{"formula": "K2LiCdCl5", "sg": "Cmc21", "xc": "r²SCAN + SOC", "VB spin splitting [meV]": 1, "spin-orbit-induced spin splitting in the conduction band [meV]": 0.00}
{"formula": "SrCa(OH)2Cl2", "sg": "P3m1", "xc": "r²SCAN + SOC", "VB spin splitting [meV]": 0.00, "spin-orbit-induced spin splitting in the conduction band [meV]": 0.00}
{"formula": "K2AuSbCl6", "sg": "P1", "xc": "r²SCAN + SOC", "VB spin splitting [meV]": 70, "spin-orbit-induced spin splitting in the conduction band [meV]": 5, "linear spin-splitting coefficient of the conduction band [eV Å]": 0.15}
{"formula": "Rb2TlYCl6", "sg": "P21/c", "xc": "r²SCAN + SOC", "VB spin splitting [meV]": 0.00, "k-linear spin-splitting coefficient of the valence band [eV Å]": 0.00, "spin-orbit-induced spin splitting in the conduction band [meV]": 0.00, "linear spin-splitting coefficient of the conduction band [eV Å]": 0.00}
{"formula": "C6H3Ag2ClO4S", "sg": "P21/c", "xc": "r²SCAN + SOC", "VB spin splitting [meV]": 0.00, "k-linear spin-splitting coefficient of the valence band [eV Å]": 0.00, "spin-orbit-induced spin splitting in the conduction band [meV]": 0.00, "linear spin-splitting coefficient of the conduction band [eV Å]": 0.00}
{"formula": "C30H28N2O14Zn3", "sg": "P-1", "xc": "r²SCAN + SOC", "VB spin splitting [meV]": 0.00, "k-linear spin-splitting coefficient of the valence band [eV Å]": 0.00, "spin-orbit-induced spin splitting in the conduction band [meV]": 0.00, "linear spin-splitting coefficient of the conduction band [eV Å]": 0.00}
{"formula": "C10H12O2", "sg": "P-1", "xc": "r²SCAN + SOC", "VB spin splitting [meV]": 0.00, "k-linear spin-splitting coefficient of the valence band [eV Å]": 0.00, "spin-orbit-induced spin splitting in the conduction band [meV]": 0.00, "linear spin-splitting coefficient of the conduction band [eV Å]": 0.00}
{"formula": "C26H32F2S2", "sg": "P-1", "xc": "r²SCAN + SOC", "VB spin splitting [meV]": 0.00, "k-linear spin-splitting coefficient of the valence band [eV Å]": 0.00, "spin-orbit-induced spin splitting in the conduction band [meV]": 0.00, "linear spin-splitting coefficient of the conduction band [eV Å]": 0.00}
{"formula": "C20H10ClFN2O", "sg": "P-1", "xc": "r²SCAN + SOC", "VB spin splitting [meV]": 0.00, "k-linear spin-splitting coefficient of the valence band [eV Å]": 0.00, "spin-orbit-induced spin splitting in the conduction band [meV]": 0.00, "linear spin-splitting coefficient of the conduction band [eV Å]": 0.00}
{"formula": "monoclinic Cu2SiS3", "xc": "r²SCAN + SOC", "VB spin splitting [meV]": 1, "k-linear spin-splitting coefficient of the valence band [eV Å]": 0.06, "spin-orbit-induced spin splitting in the conduction band [meV]": 0.00}
{"formula": "C10H20N2O6", "sg": "P2_1/c", "xc": "r²SCAN + SOC", "VB spin splitting [meV]": 0.00, "k-linear spin-splitting coefficient of the valence band [eV Å]": 0.00, "spin-orbit-induced spin splitting in the conduction band [meV]": 0.00, "linear spin-splitting coefficient of the conduction band [eV Å]": 0.00}
{"formula": "Ce2SbON", "sg": "I-4m2", "xc": "r²SCAN + SOC", "VB spin splitting [meV]": 0.00, "spin-orbit-induced spin splitting in the conduction band [meV]": 79}
{"formula": "Ba4As2O", "sg": "Cmce", "xc": "r²SCAN + SOC", "VB spin splitting [meV]": 0.00, "k-linear spin-splitting coefficient of the valence band [eV Å]": 0.00, "spin-orbit-induced spin splitting in the conduction band [meV]": 0.00, "linear spin-splitting coefficient of the conduction band [eV Å]": 0.00}
{"formula": "Hf2ON2", "sg": "P1", "xc": "r²SCAN + SOC", "VB spin splitting [meV]": 10, "k-linear spin-splitting coefficient of the valence band [eV Å]": 0.11, "spin-orbit-induced spin splitting in the conduction band [meV]": 0.00, "linear spin-splitting coefficient of the conduction band [eV Å]": 0.05}
{"formula": "Li2SeCl6", "sg": "R-3", "xc": "r²SCAN + SOC", "VB spin splitting [meV]": 0.00, "k-linear spin-splitting coefficient of the valence band [eV Å]": 0.00, "spin-orbit-induced spin splitting in the conduction band [meV]": 0.00, "linear spin-splitting coefficient of the conduction band [eV Å]": 0.00}
{"formula": "C19H16FeOS", "sg": "P1", "xc": "r²SCAN + SOC", "VB spin splitting [meV]": 4, "spin-orbit-induced spin splitting in the conduction band [meV]": 0.00}
{"formula": "SrAl2O4 (strontium aluminate)", "sg": "P6_122", "xc": "r²SCAN + SOC", "VB spin splitting [meV]": 0.00, "spin-orbit-induced spin splitting in the conduction band [meV]": 0.00}
{"formula": "In5Br4Cl", "sg": "R-3m", "xc": "r²SCAN + SOC", "VB spin splitting [meV]": 0.00, "k-linear spin-splitting coefficient of the valence band [eV Å]": 0.00, "spin-orbit-induced spin splitting in the conduction band [meV]": 0.00, "linear spin-splitting coefficient of the conduction band [eV Å]": 0.00}
{"formula": "C16H12N8Zn", "sg": "C2/c", "xc": "r²SCAN + SOC", "VB spin splitting [meV]": 0.00, "k-linear spin-splitting coefficient of the valence band [eV Å]": 0.00, "spin-orbit-induced spin splitting in the conduction band [meV]": 0.00, "linear spin-splitting coefficient of the conduction band [eV Å]": 0.00}
{"formula": "BiSeBr (bismuth selenobromide)", "sg": "P6_3mc", "xc": "r²SCAN + SOC", "VB spin splitting [meV]": 110, "spin-orbit-induced spin splitting in the conduction band [meV]": 270, "linear spin-splitting coefficient of the conduction band [eV Å]": 2.3}
{"formula": "FrAlH2", "sg": "Cmcm", "xc": "r²SCAN + SOC", "VB spin splitting [meV]": 0.00, "k-linear spin-splitting coefficient of the valence band [eV Å]": 0.00, "spin-orbit-induced spin splitting in the conduction band [meV]": 0.00, "linear spin-splitting coefficient of the conduction band [eV Å]": 0.00}
{"formula": "Ca4BiSbS", "sg": "Cmcm", "xc": "r²SCAN + SOC", "VB spin splitting [meV]": 0.00, "k-linear spin-splitting coefficient of the valence band [eV Å]": 0.00, "spin-orbit-induced spin splitting in the conduction band [meV]": 0.00, "linear spin-splitting coefficient of the conduction band [eV Å]": 0.00}
{"formula": "Fr2Rb3IO6", "sg": "C2/m", "xc": "r²SCAN + SOC", "VB spin splitting [meV]": 0.00, "k-linear spin-splitting coefficient of the valence band [eV Å]": 0.00, "spin-orbit-induced spin splitting in the conduction band [meV]": 0.00, "linear spin-splitting coefficient of the conduction band [eV Å]": 0.00}
{"formula": "KC3O4N5", "sg": "P21/c", "xc": "r²SCAN + SOC", "VB spin splitting [meV]": 0.00, "k-linear spin-splitting coefficient of the valence band [eV Å]": 0.00, "spin-orbit-induced spin splitting in the conduction band [meV]": 0.00, "linear spin-splitting coefficient of the conduction band [eV Å]": 0.00}
{"formula": "KRaYB6O12", "sg": "R3", "xc": "r²SCAN + SOC", "VB spin splitting [meV]": 28, "spin-orbit-induced spin splitting in the conduction band [meV]": 1, "linear spin-splitting coefficient of the conduction band [eV Å]": 0.06}
{"formula": "C12H8N2O4Se", "sg": "C2/c", "xc": "r²SCAN + SOC", "VB spin splitting [meV]": 0.00, "k-linear spin-splitting coefficient of the valence band [eV Å]": 0.00, "spin-orbit-induced spin splitting in the conduction band [meV]": 0.00, "linear spin-splitting coefficient of the conduction band [eV Å]": 0.00}
{"formula": "NaPaS3", "sg": "R-3", "xc": "r²SCAN + SOC", "VB spin splitting [meV]": 0.00, "k-linear spin-splitting coefficient of the valence band [eV Å]": 0.00, "spin-orbit-induced spin splitting in the conduction band [meV]": 0.00, "linear spin-splitting coefficient of the conduction band [eV Å]": 0.00}
{"formula": "TaF5", "sg": "C2/c", "xc": "r²SCAN + SOC", "VB spin splitting [meV]": 0.00, "k-linear spin-splitting coefficient of the valence band [eV Å]": 0.00, "spin-orbit-induced spin splitting in the conduction band [meV]": 0.00, "linear spin-splitting coefficient of the conduction band [eV Å]": 0.00}
{"formula": "Sr2B2O5 (strontium pyroborate)", "sg": "P2_1/c", "xc": "r²SCAN + SOC", "VB spin splitting [meV]": 0.00, "k-linear spin-splitting coefficient of the valence band [eV Å]": 0.00, "spin-orbit-induced spin splitting in the conduction band [meV]": 0.00, "linear spin-splitting coefficient of the conduction band [eV Å]": 0.00}
{"formula": "Li4CaN2", "sg": "I41/amd", "xc": "r²SCAN + SOC", "VB spin splitting [meV]": 0.00, "k-linear spin-splitting coefficient of the valence band [eV Å]": 0.00, "spin-orbit-induced spin splitting in the conduction band [meV]": 0.00, "linear spin-splitting coefficient of the conduction band [eV Å]": 0.00}
{"formula": "AgZnAsS3", "sg": "Cc", "xc": "r²SCAN + SOC", "VB spin splitting [meV]": 11, "spin-orbit-induced spin splitting in the conduction band [meV]": 8, "linear spin-splitting coefficient of the conduction band [eV Å]": 0.13}
{"formula": "SrPbTeO6", "sg": "P-31c", "xc": "r²SCAN + SOC", "VB spin splitting [meV]": 0.00, "k-linear spin-splitting coefficient of the valence band [eV Å]": 0.00, "spin-orbit-induced spin splitting in the conduction band [meV]": 0.00, "linear spin-splitting coefficient of the conduction band [eV Å]": 0.00}